First-principles data

Calculations on Hf₂ScN (P6₃/mmc, no. 194) with PET-OMAD-S (machine-learned potential) (remark: without LO-TO splitting) yield a highest Γ-point phonon frequency of 502 cm⁻¹. With r²SCAN+D3(BJ)-ATM, we obtain for TeSe₃O (P1, no. 1) a formation energy from the elements of -0.2 eV/atom. Calculations on Ru₂Ga₃ (I4/mmm, no. 139) (+1.5% strain along [100], no Poisson relaxation) with MACE-MPA-0 (machine-learned potential) yield a lowest Γ-point phonon frequency excluding acoustic modes (imaginary reported as negative) of 92.33 cm⁻¹. Calculations on xenotime-type LuPO₄ (at a pressure of 4 GPa) with r2SCAN yield a ΔV/V of -2.337 %. With PET-OMat-S (machine-learned potential), we obtain for Ag₂CdTiTe₄ (I4̄2m, no. 121) a Hill shear modulus of 8.68 GPa, a VRH-averaged elastic modulus E of 24.21 GPa, a C11 of 45.97 GPa, a C12 of 34.29 GPa, a C13 of 34.90 GPa and a C33 of 47.08 GPa. Calculations on NbTa3 (Immm) (at 8 GPa) with PBEsol yield a volume per atom of 17 A^3/atom. With GFN1-xTB (tight binding), we obtain for InAl₂PAs₂ (Imm2, no. 44) (at a pressure of 4 GPa) a volume per atom of 22 A^3/atom. Calculations on La₂In₃AgS₈ (Imm2, no. 44) with revTPSS (remark: doubtful: it includes the strain energy of another functional's geometry) yield a formation energy from the elements of -1.0 eV/atom. Calculations on ZnSiN₂ (R3̄m, no. 166) with MGGAC yield an electron effective mass of 0.44 m₀. Calculations on AgInRuH₆ (P312, no. 149) (in the KInRuH₆ lattice) with HSE06 (remark: doubtful: this method may have relaxed the cell to another structure than the given one; without LO-TO splitting) yield a highest Γ-point phonon frequency of 1781 cm⁻¹. With rigid-ion Morse (force field), we obtain for BaCaTiSnO₆ (F4̄3m, no. 216) (remark: doubtful: the cell and its end members may not have kept one structure) an energy relative to the composition-weighted average of Ba₂TiSnO₆ and Ca₂TiSnO₆ in their Fm3̄m forms of 15.86 meV/atom. Calculations on CaY₂O₄ (Cmcm, no. 63) with r²SCAN+D3(BJ) yield a theoretical VBM–CBM gap of 3.7 eV.